Computed values

| Formula | Space group | Functional | Result |
|---|---|---|---|
| Sr2ZnSn3 | P63/mmc | DFT-r2SCAN | intraband plasma frequency 1.02 eV; Fermi-surface rms average of vF 4.06 ×10⁵ m/s; figure of merit ρ0λ 208 ×10⁻¹⁶ Ω m²; plasma frequency along the direction where it is lowest 1.01 eV; Drude plasma energy (maximum over directions) 1.05 eV; ρλ along the most favorable axis 192 ×10⁻¹⁶ Ω m² |
| Rb₃Tl₃GeO₈ | R-3m | DFT-r2SCAN | effective mass of electrons in the (001) plane 0.29 m_0; me*[001] 0.46 m_0 |
| La5Fe3Ga2 | I213 | DFT-r2SCAN | La 5d electron count per atom (filled states) 2.4; DOS-weighted average of E − EF over occupied La 5d states -1.63 eV; La 4f electron count per atom (filled states) 0.2; DOS-weighted average of E − EF over occupied La 4f states -1.11 eV; Fe 3d electron count per atom (filled states) 6.8; DOS-weighted average of E − EF over occupied Fe 3d states -2.09 eV |
| Mn2TeI8 | C2/m | r2SCAN+U+rVV10 | iodine 5p band centre (filled states only, valence band top at zero) -1.73 eV |
| BiCuPdS₃ | P2₁2₁2₁ | DFT-r2SCAN | E_form -0.4 eV/atom |
| YPdSn₃ | Cmmm | DFT-r2SCAN | DOS at the Fermi level 0.27 per eV per atom |
| Ba₂GdPaO₆ | Fm-3m | DFT-r2SCAN | Pa 6d electron count per atom (filled states) 1.7; protactinium 6d band centre (filled states only, valence band top at zero) -3.07 eV; Pa 5f electron count per atom (filled states) 1.6; protactinium 5f band centre (filled states only, valence band top at zero) -1.83 eV; O 2p electron count per atom (filled states) 4.9; oxygen 2p band centre (filled states only, valence band top at zero) -2.00 eV |
| TbAl₃ | R-3m | DFT-r2SCAN | K0 77 GPa |
| Y₆Pt₂Al | Immm | DFT-r2SCAN | N(EF) including spin-orbit coupling 0.70 per eV per atom; E_coh (SOC) 5.02 eV/atom |
| KCdGeP₂ | P-1 | r2SCAN+rVV10 | Ge 4p electron count per atom (filled states) 2.5; P 3p electron count per atom (filled states) 4.1; phosphorus 3p band centre (filled states only, valence band top at zero) -2.21 eV |
| Ra₂NpCmO₆ | C2/m | r2SCAN shifted to the HSE06 gap | static refractive index n(0) 2.06; optical dielectric constant 4.23; refractive index at a wavelength of 589 nm 2.11; double refraction at long wavelengths 0.057; birefringence (λ = 589 nm) 0.074; Abbe coefficient 26 |
| Mo₃NiPtN | P2₁3 | DFT-r2SCAN | intensity reflection coefficient at 450 nm 63 %; intensity reflection coefficient at 550 nm 65 %; intensity reflection coefficient at 633 nm 63 %; intensity reflection coefficient at 650 nm 64 % |